Compound; Space group; System; Method; Remark; Result
H4MnAs3NS6; R3; P substituting for N, 1 in 4; DFT (r2SCAN); -; "lattice parameter along the a axis 9.335 angstrom; lattice parameter c 11.15 angstrom; average distance from the dopant site to its 4 nearest neighbors 1.411 angstrom; ΔV_atom/V_atom 1.907 %"
monoclinic MgIn2S2Te2; C2; -; hybrid DFT (HSE06); -; avg. distance from S to its 3 NNs 2.498 angstrom
tetragonal Y3TaPd12; P4/mmm; neutral Pd vacancy (site 1 of 5), 32-atom cell; DFT (r2SCAN); -; density of states within about 0.4 eV of the Fermi energy 0.222 states/eV per atom
MnFe3Co3; R3m; (11-20) surface, 6.1 Å film; MEAM (force field); -; surface energy 2.11 J/m^2
Fe2B2O5; P-1; neutral O vacancy (site 2 of 5), 36-atom cell; HISS; -; "M_tot per cell 32 Bohr magnetons; highest spin magnetic moment among all atomic sites 3.624 Bohr magnetons"
tetragonal ZrHfSi2Bi2; P4mm; -; DFT (r2SCAN); -; "lattice parameter along the a axis 3.820 angstrom; lattice parameter c 8.776 angstrom; density ρ 9.644 g cm⁻³; mean nearest-neighbour (NN) spacing 2.836 angstrom; avg. distance from Hf to its 9 NNs 2.944 angstrom"
monoclinic ordered Sn0.0625Si0.4375Ge0.5; C2; -; DFT (r2SCAN); -; "lattice parameter along the a axis 7.940 angstrom; b lattice parameter 11.23 angstrom; lattice parameter c 7.937 angstrom"
rhombohedral SrLa2Ni9; R-3m; neutral Sr on the La site, 36-atom cell; DFT (PBEsol); doubtful; M_tot per cell 3.871 Bohr magnetons
ZrWSi; Pnma; (100) surface, 10.4 Å film; DFT (PBEsol); -; electron work function 3.28 eV
tetragonal HfSe (100); I4_1md; 7.0 Å film; DFT (r2SCAN); -; electron work function 4.30 eV
hexagonal SrAuAg (11-20); P-6m2; 11.8 Å film; rMS-RPBEl; doubtful; electron work function 3.11 eV
trigonal HfZr4NbN6; P3m1; neutral N vacancy (site 1 of 6), 36-atom cell; rMS-RPBEl; -; density of states within about 0.4 eV of the Fermi energy 0.342 states/eV per atom
rhombohedral Zr2VNi3; R-3m; neutral Ni on the vanadium site, 24-atom cell; DFT (r2SCAN); -; density of states within about 0.4 eV of the Fermi energy 1.087 states/eV per atom
Cs4RhO4; C2/m; (010) surface, 13.2 Å film; mBEEF; -; highest spin magnetic moment among all atomic sites 1.613 Bohr magnetons
TiVMo2N4; P-6m2; (11-20) surface, 4.2 Å film; HSE12; -; electron work function 3.88 eV
tetragonal Ca3PBr2Cl; P4/mmm; -; PET-OMAD-S (machine-learned potential); -; heat of formation -1.94 eV/atom